PBE0-D3(BJ)//ωB97X-D3(BJ) gives the gas-phase oxidative addition of CH₄ to the acetylacetonate complex Rh(C₂H₄)(acac), yielding RhH(C₂H₄)(acac)(CH₃) (acac: acetylacetonate) (remark: the same calculation in ωB97M-V missed its lab check on transition metals' reaction enthalpies) a ΔH of reaction at 298 K of -12.7 kJ/mol. harmonic transition-state theory on r2SCAN+rVV10//rev-vdW-DF2 gives NH₃* decomposition to NH₂* and H* on the (110) face of molybdenum carrying 2.3 acetylacetonate groups per square nanometer (1.75 nm² cell, acac: acetylacetonate) (remark: the same calculation in rev-vdW-DF2 missed its lab check on clean surfaces' barriers; the layer rearranges into a lower form than its reference; the layer has a lower arrangement that the search missed) a log10 of the reverse rate constant in s⁻¹ at 300 °C, per site at unit coverages of -0.4. HSE06-D3(BJ)//r2SCAN+rVV10 predicts that the reaction O-H* + WF6 → O-WF5* + HF (first ligand exchange) on hydroxylated hexagonal La₂O₃(0001) surface with 10.0 OH/nm² (A = 1.20 nm² per surface cell) (remark: r2SCAN+rVV10 missed its lab check on barriers; a higher saddle may lie on the way; other bonds change too) has an ETS − E(separated reactants) of -2.31 eV and an Ea,rev (from adsorbed products) of 0.89 eV. r2SCAN with semicore states gives a Ga atom (bonded to 4 O at 1.82 to 1.87 Å) (the lower in coupling of 2 such) in amorphous In-Ga-Zn-O (In:Ga:Zn = 3:2:1) (pristine structure from quench run 4) (remark: such values missed their lab check; a learned potential made the glass) a C_Q (e²qQ/h) of ⁷¹Ga of -11.9 MHz. optB86b-vdW on r2SCAN geometries gives V on Al's site in Mo3Al in Pm-3n (remark: not checked against measurements) a defect formation energy of dissolved V, chemical potentials fixed by bulk V and bulk Al of 1.12 eV. r2SCAN on r2SCAN+rVV10 geometries gives a C atom (in C6H16NSi; bonded to 3 H and C; C-C 1.53 Å) of reacted SiH3(NiPr2) (split into C6H16NSi (on Ga and N) and H (on Ga)) on GaN(101̄0) (clean surface) (surface concentration Γ = 1.01 nm⁻²) (remark: other products may be lower) a Bader effective charge of carbon in the ground state of -0.02 e, a Bader charge of C with the core hole (hole charge included) of -1.12 e and a ΔN_Bader of the adsorbate (core-hole state minus ground state, overestimates charge transfer) of 0.15. HSE06 on r2SCAN+rVV10 geometries gives perovskite SrZrO₃ with 2 Ga substituting for Zr and 1 O vacancy per 8 formula units (lowest-energy supercell configuration found, free of stress, orthorhombic Amm2) (remark: not checked against measurements) a calculated VBM–CBM gap of 4.7 eV. r2SCAN+rVV10 predicts that Cs adatom on free-standing O-doped 1H-WSe₂ monolayer (one upper-face Se replaced by O) (adatom binding site reached from the lower side) (remark: the spin state depends on the k-mesh) has a Cs magnetic moment (Hirshfeld) of 0.00 μB and a N↑ − N↓ of 1 μB. r2SCAN+rVV10 predicts that the etch step (*O)SiF3 + HF(g) + MeOH(g) → *OH + CH3OH(g) + SiF4(g) (HF breaking the last Si-O back bond, with MeOH as the proton's relay; once the site has reacted with 1 HF) on geminal-silanol-terminated α-quartz SiO₂(0001) (9.7 OH nm⁻²) (simulation cell of 1.44 nm²) (remark: not checked against measurements) has an E_coads (both molecules before reaction, negative when bound) of -1.41 eV, an E(separated products) − E(separated reactants) of -0.20 eV, a ΔE (separated reactants → adsorbed products) of -0.96 eV and a combined desorption energy of the two volatile products of 0.76 eV. harmonic transition-state theory on rev-vdW-DF2 predicts that the elementary step CH₃CH₂I* → CH₂CH₂I* + H* on I-covered Ru(0001) with 4.9 preadsorbed I atoms per nm² (in-plane cell area 1.02 nm²) (remark: this method missed its lab check on clean surfaces' barriers) has a log10(kf/s⁻¹) at 200 °C of 2.7, a log10(kf/s⁻¹) at 300 °C of 4.4, a log10(kf/s⁻¹) at 400 °C of 5.6 and a log10 of the unblocked reaction probability per gas-surface encounter at 300 °C (no blocking by the layer) of -6.4. r2SCAN meta-GGA gives an In atom (bonded to 5 O; to 4 O without the defect; 2.99 Å from the defect) at interstitial H (charge -1; as a hydroxyl; nearest metals In at 2.6 Å, In at 2.6 Å, In at 3.0 Å, In at 3.0 Å and Ga at 3.2 Å) in amorphous In-Ga-O with In:Ga = 3:1 (remark: not checked against measurements; a learned potential made the glass; it may ionize in a larger cell; metals trap two of the electrons, and in HSE06 such forms are almost never as stable as charge +1; includes a lasting rearrangement of the glass; without the cell's charged background, about 0.2 eV higher per unit of positive charge; with the core hole its sign may differ) an In 1s binding energy shift in the initial-state approximation, relative to the In mean in the pristine film of 0.47 eV and an initial-state chemical shift of the In 1s XPS binding energy from the same atom's defect-free value of 0.22 eV. HSE06 on r2SCAN geometries predicts that interstitial Ni at the perfect screw dislocation in gallium arsenide in F4̄3m (Burgers vector 1/2⟨110⟩, line along ⟨110⟩, core structure: glide set, reconstructed with a double period, one defect per 16.0 Å of line) (remark: the same calculation in r2SCAN missed its lab check in Si) has a binding energy to the dislocation in charge state 0 (positive = attractive) of 1.16 eV.